Computed values

MACE-MPA-0 (machine-learned potential) run on Lu3In5 (space group Cmmm, no. 65) finished: bulk modulus = 52 GPa
r2SCAN meta-GGA run on NaAg2AlCl6 (space group R3, no. 146) finished: unit-cell parameter a = 6.663 angstrom, unit-cell edge length c = 17.33 angstrom, crystal density = 3.577 g/cc, average nearest-neighbor distance ⟨dNN⟩ = 2.427 angstrom, shortest Ag nearest-neighbour distance = 2.605 angstrom, maximum first-shell Ag–neighbour separation r_max = 3.002 angstrom